DFT results

Compound & Space group & System & Functional & Result & observed \\
\hline
PrAuPb & P63mc & - & PBEsol & density 11.94 g/cm³; mean distance to the nearest neighbour 2.942 Å; lattice constant a 4.796 Å; lattice constant c 7.607 Å; mean distance from the Pb site to its 3 nearest neighbours 2.862 Å & - \\
orthorhombic In$_3$AlSb$_2$As$_2$ & Pmm2, orthorhombic & - & HSE06 & density 5.269 g/cm³; mean distance to the nearest neighbour 2.625 Å; lattice constant a 4.410 Å; lattice constant b 8.783 Å; lattice constant c 6.223 Å; mean distance from As to its 4 nearest neighbours 2.636 Å & - \\
Cd2GeSiAsP3 & P1 & - & r2SCAN & density 4.553 g/cm³; mean distance to the nearest neighbour 2.355 Å; lattice constant a 5.763 Å; lattice constant b 5.803 Å; lattice constant c 6.737 Å; mean distance from P to its 4 nearest neighbours 2.435 Å & - \\
cubic Nb$_6$PtSn & Pm-3, cubic & - & r2SCAN & density 10.09 g/cm³; mean distance to the nearest neighbour 2.636 Å; lattice constant a 5.235 Å; mean distance from the Pt site to its 12 nearest neighbours 2.909 Å & - \\
orthorhombic ZrBiSe & Immm, orthorhombic & - & r2SCAN & density 8.369 g/cm³; mean distance to the nearest neighbour 2.776 Å; lattice constant a 3.859 Å; lattice constant b 5.874 Å; lattice constant c 13.28 Å; mean distance from the Bi site to its 6 nearest neighbours 3.049 Å & - \\
tetragonal Cd$_4$HgS$_5$ & I-4, tetragonal & - & r2SCAN & density 5.275 g/cm³; mean distance to the nearest neighbour 2.546 Å; lattice constant a 9.309 Å; lattice constant c 5.888 Å; mean distance from the S site to its 4 nearest neighbours 2.550 Å & Cd4HgS5 (phase not stated): density 5.492 g/cm³ (orthorhombic, X-ray density from lattice parameters) \\
trigonal SrInGeH & P3m1, trigonal & - & HSE06 & density 5.213 g/cm³; mean distance to the nearest neighbour 2.284 Å; lattice constant a 4.439 Å; lattice constant c 5.154 Å; mean distance from the Ge site to its 3 nearest neighbours 2.657 Å & - \\
monoclinic Pt$_2$S$_3$Se & Pm, monoclinic & - & r²SCAN+rVV10 & density 8.083 g/cm³; mean distance to the nearest neighbour 2.406 Å; lattice constant a 5.194 Å; lattice constant b 3.592 Å; lattice constant c 6.224 Å; β of the conventional cell 90.10 ° & - \\
orthorhombic Pb$_2$HgSTe$_2$ & Imm2, orthorhombic & - & r2SCAN & density 8.253 g/cm³; mean distance to the nearest neighbour 2.990 Å; lattice constant a 4.477 Å; lattice constant b 6.093 Å; lattice constant c 13.31 Å; mean distance from the Pb site to its 4 nearest neighbours 3.040 Å & - \\
rhombohedral Ba$_2$SSe & R-3m, rhombohedral & - & PBEsol & density 4.798 g/cm³; mean distance to the nearest neighbour 3.202 Å; lattice constant a 4.552 Å; lattice constant c 22.32 Å; mean distance from the Ba site to its 6 nearest neighbours 3.220 Å & - \\
trigonal RuIr$_2$Ag & P3m1, trigonal & - & r2SCAN & density 16.67 g/cm³; mean distance to the nearest neighbour 2.664 Å; lattice constant a 2.735 Å; lattice constant c 9.123 Å; mean distance from the Ir site to its 12 nearest neighbours 2.734 Å & - \\
L21 MnCo$_2$Al & - & +1.6% (001) biaxial strain & r2SCAN & density 7.196 g/cm³; mean distance to the nearest neighbour 2.465 Å; shortest distance from Al to its first shell of neighbours 2.465 Å; longest distance from Al to its first shell of neighbours 2.465 Å; strain normal to the (001) plane -1.544 % & - \\